We ran GGA-PBEsol on a neutral vacant Mg site (site 1 of 2) in rhombohedral magnesium zinc oxide (Mg3ZnO4) (space group R-3m) (32-atom cell, from the pure elements) and found that its formation enthalpy is 7.85 eV. We ran GGA-PBEsol on a neutral vacant Al site in purple plague (AuAl2) (24-atom cell, Au-rich) and found that its formation enthalpy is 1.17 eV. When a neutral Al interstitial in Al5Sb4Bi (space group I-4m2) (50-atom cell, from the pure elements) is calculated with GGA-PBE (remark: doubtful), the formation enthalpy is 1.82 eV. When a neutral Ta vacancy (site 1 of 2) in Ta3NbC4 (space group Cmmm) (32-atom cell, from the pure elements) is calculated with PET-OMAD-S (machine-learned potential), the formation enthalpy is 4.33 eV. We ran TPSS on a neutral Ta-on-Fe antisite in TaFeSb (space group I-4m2) (under -0.5% of biaxial strain in the (001) plane (on the ordered crystal's own axes), 24-atom cell, from the pure elements) (remark: doubtful: it includes the strain energy of another functional's geometry) and found that its formation enthalpy is 5.78 eV. When a neutral vacant N site (site 1 of 2) in monoclinic AuAlC2N4 (space group C2/m) (24-atom cell, from the pure elements) is calculated with GGA-PBE, the formation enthalpy is 2.43 eV. We ran GGA-PBEsol on a neutral vacant Ta site (site 4 of 4) in monoclinic tantalum niobium nitride (Ta5NbN6) (space group Cm) (24-atom cell, from the pure elements) and found that its formation enthalpy is 4.59 eV. When a neutral O vacancy (4-fold site) in SrRuO3 (space group Cmcm) (30-atom cell, from the pure elements) is calculated with DFT-LDA, the formation enthalpy is 4.67 eV. When a neutral Sb interstitial in In6As5Sb (space group Pm) (24-atom cell, from the pure elements) is calculated with r²SCAN (remark: doubtful), the formation enthalpy is 3.26 eV. We ran GGA-PBE on a neutral native O interstitial in β-TaNO (24-atom cell, from the pure elements) and found that its formation enthalpy is 1.92 eV. We ran BLYP on a neutral Ga vacancy (site 3 of 3) in In2Ga3AlP6 (space group P3m1) (36-atom cell, from the pure elements) (remark: doubtful: it includes the strain energy of another functional's geometry) and found that its formation enthalpy is 3.55 eV. When neutral Ge on the Se site (next to 3 Ge and 3 Se) in rhombohedral GeSb2Se4 (space group R-3m) (28-atom cell, from the pure elements) is calculated with GGA-PBEsol (remark: doubtful), the formation enthalpy is 0.15 eV. When a neutral vacant N site (next to 3 Ga and 1 In) in trigonal indium gallium nitride (InGaN2) (space group P3m1) (36-atom cell, from the pure elements) is calculated with GGA-PBE (remark: doubtful: it includes the strain energy of another functional's geometry), the formation enthalpy is 2.63 eV. When a neutral N vacancy (site 3 of 6) in InGa2N3 (space group P3m1) (36-atom cell, from the pure elements) is calculated with PBE+D3 (remark: doubtful: it includes the strain energy of another functional's geometry), the formation enthalpy is 1.24 eV. When a neutral vacant O site (next to 3 Ga and 1 Sc) in trigonal scandium indium gallium oxide (Sc2InGaO6) (space group P-3m1) (30-atom cell, from the pure elements) is calculated with GGA-PBE (remark: doubtful: it includes the strain energy of another functional's geometry), the formation enthalpy is 3.88 eV. We ran SevenNet-l3i5 (machine-learned potential) on a neutral native Ir interstitial in trigonal ruthenium iridium bromide (RuIrBr6) (space group P-31m) (24-atom cell, from the pure elements) (remark: doubtful: it includes the strain energy of another functional's geometry) and found that its formation enthalpy is 2.13 eV. When neutral Si on the C site (site 3 of 3) in monoclinic SiC (space group C2) (30-atom cell, C-rich) is calculated with DFT-LDA (remark: doubtful: it includes the strain energy of another functional's geometry), the formation enthalpy is -1.42 eV. We ran GGA-PBE on a neutral S vacancy (site 1 of 3) in 6H-ZnS (space group P63mc) (36-atom cell, S-rich) and found that its formation enthalpy is 3.52 eV. When a neutral vacant Sb site in a sheet of AsSbSTe2 (under +1.6% of biaxial strain in its plane, 35-atom cell, from the pure elements) is calculated with DFT-LDA, the formation enthalpy is 1.69 eV. We ran SevenNet-0+D3(BJ) (machine-learned potential) on a neutral N vacancy in LiNO3 (space group R-3c) (40-atom cell, from the pure elements) and found that its formation enthalpy is 3.08 eV. We ran GGA-PBE on a neutral P vacancy in CaGa2P2 (space group P63/mmc) (30-atom cell, from the pure elements) and found that its formation enthalpy is 2.83 eV. When a neutral O interstitial in SrPbTi2O6 (space group Pmm2) (30-atom cell, from the pure elements) is calculated with GGA-PBEsol (remark: doubtful: it includes the strain energy of another functional's geometry), the formation enthalpy is 0.89 eV. When a neutral vacant Pt site (12-fold site) in orthorhombic platinum gold aluminum phosphide (Pt10AuAlP2) (space group Pmmm) (28-atom cell, from the pure elements) is calculated with PET-MAD-S 1.6 (machine-learned potential), the formation enthalpy is 1.07 eV. We ran optB88-vdW on a neutral Ge vacancy (site 2 of 2) in Ge3Si3N8 (space group C2) (28-atom cell, from the pure elements) (remark: doubtful: it includes the strain energy of another functional's geometry) and found that its formation enthalpy is 7.26 eV. We ran SevenNet-0 (machine-learned potential) on a neutral S vacancy (next to 3 Re) in MoRe3S4Te4 (space group R3m) (24-atom cell, from the pure elements) and found that its formation enthalpy is 2.10 eV. We ran SCAN on a neutral Ge vacancy (site 1 of 2) in Ge3N4 (space group P31c) (28-atom cell, Ge-rich) (remark: doubtful: it includes the strain energy of another functional's geometry) and found that its formation enthalpy is 9.07 eV. When neutral Li at an interstitial site in orthorhombic GeSi3O8 (space group Cmmm) (24-atom cell, from the pure elements) is calculated with GGA-PBE (remark: doubtful: it includes the strain energy of another functional's geometry), the formation enthalpy is 2.70 eV. We ran PET-OMat-S+D3(BJ) (machine-learned potential) on neutral H at an interstitial site in monoclinic K6Si2O7 (space group P21/c) (30-atom cell, from the pure elements) and found that its formation enthalpy is 1.48 eV. When a neutral Ge vacancy (next to 5 Ge, 4 Mo and 1 W) in WMo3Ge4Si4 (space group P4mm) (24-atom cell, from the pure elements) is calculated with PET-OMat-S (machine-learned potential), the formation enthalpy is 1.33 eV. When neutral Se on the Te site (site 1 of 2) in orthorhombic In2TeSe (space group Pmn21) (32-atom cell, from the pure elements) is calculated with MACE-MPA-0+D3(BJ) (machine-learned potential), the formation enthalpy is -0.43 eV. When a neutral vacant In site in indium arsenide (InAs) (32-atom cell, As-rich) is calculated with MACE-MPA-0+D3(BJ) (machine-learned potential), the formation enthalpy is 1.50 eV. When a neutral vacant B site in monoclinic CsRbB2C14 (space group Cm) (36-atom cell, from the pure elements) is calculated with SevenNet-l3i5 (machine-learned potential), the formation enthalpy is 6.14 eV.